DFT results

compound  space group  case  experiment  method  remark  result
orthorhombic Ru4Y2Ge2AsP  No. 38  -  -  SOGGA  -  average DOS within approximately ±0.4 eV of the Fermi level 0.410 states/eV per atom
trigonal MoRbSO6  No. 149  -  -  r2SCAN-L  -  atomic volume 15 Å³/atom
monoclinic Zn2Mg2S3Se  No. 6  +1.6% uniaxial strain along [010]  -  r2SCAN  -  frequency of the lowest Γ-point optical mode (negative values denote imaginary frequencies) 67.86 cm-1; direction-averaged optical dielectric constant 4.703; directionally averaged long-wavelength refractive index 2.168
tetragonal CdNi6Ta  No. 123  on the lattice of TaNi6In  -  LAK  -  computed E_gap 0.0 eV
rhombohedral LaBr2I  No. 166  -  -  r2SCAN+D3(BJ)  -  hole effective mass (harmonic mean over directions) 1.312 mₑ
rock-salt NbC  Fm-3m  +5.4% shear strain between [110] and [001]  unstrained NbC (NaCl type, Fm-3m): band gap 0 eV (a metal, no gap)  sX-LDA  -  computed E_gap 0.0 eV
monoclinic TiZr2S3H3I3  No. 8  -  -  rVV10  -  formation energy from the elements -1.1 eV per atom
ScInO3  Pnma  -  -  HSE06  -  density ρ 5.788 g cm⁻³; average nearest-neighbour interatomic distance 2.056 angstrom; lattice constant a 5.514 angstrom; unit-cell edge length b 8.239 angstrom; lattice constant c 5.248 angstrom; mean interatomic distance between indium and its 6 nearest neighbouring atoms 2.165 angstrom
ZrMoS4  Pmmn  +1.2% uniaxial strain along [100]  -  r2SCAN+D3(BJ)  -  average DOS within approximately ±0.4 eV of the Fermi level 0.548 states/eV per atom; elastic strain energy 1.516 meV atom⁻¹; uniaxial stress σ (positive in tension) 1.719 GPa
GeSi10C  P3m1  -  -  r2SCAN+rVV10  -  atomic volume 19 Å³/atom
monoclinic PbSnGe2CSi3  No. 6  -  -  PBEsol  -  computed E_gap 0.0 eV
orthorhombic AgNCO  No. 63  +0.8% biaxial strain in the (010) plane  -  rVV10  without LO-TO splitting  top zone-centre optical mode 2088 cm-1
tetragonal AgMgCa  No. 107  -  -  PET-OMat-S (machine-learned potential)  -  frequency of the lowest Γ-point optical mode (negative values denote imaginary frequencies) 114.8 cm-1
monoclinic Sb3AlNAs3  No. 8  -3% biaxial strain in the (001) plane  -  r2SCAN  doubtful: it relaxed to a cell whose proportions differ from the given one's by over 8%  frequency of the lowest Γ-point optical mode (negative values denote imaginary frequencies) 27.98 cm-1
monoclinic InNaRb2Cl4  No. 10  -  -  r2SCAN  -  frequency of the lowest Γ-point optical mode (negative values denote imaginary frequencies) 26.91 cm-1; direction-averaged optical dielectric constant 2.807; directionally averaged long-wavelength refractive index 1.675
hexagonal Al5V  No. 182  -  -  PET-OMAD-S (machine-learned potential)  -  frequency of the lowest Γ-point optical mode (negative values denote imaginary frequencies) 153.2 cm-1
PtPbF6  R-3  -  -  r2SCAN  -  frequency of the lowest Γ-point optical mode (negative values denote imaginary frequencies) 80.23 cm-1; direction-averaged optical dielectric constant 3.057; directionally averaged long-wavelength refractive index 1.748
trigonal AlGa3PAs3  No. 156  +2% biaxial strain in the (0001) plane  -  PBE0  -  computed E_gap 2.0 eV
monoclinic PtNiNb  No. 15  -  -  HSE06  -  atomic volume 14 Å³/atom
orthorhombic Zn2Pt2Rh2MoNb  No. 21  -  -  PBEsol+SOC  -  computed E_gap 0.0 eV
orthorhombic SnCa2P2  No. 36  -  -  r2SCAN  -  formation energy from the elements -0.9 eV per atom
orthorhombic AgYBaSSe2  No. 63  -  -  r2SCAN  -  atomic volume 26 Å³/atom
monoclinic LaBaI5  No. 15  -  -  HSE06  -  computed minimum direct band gap 3.257 eV
ZnZrBi  P4/nmm  -  -  r2SCAN+SOC  -  atomic volume 23 Å³/atom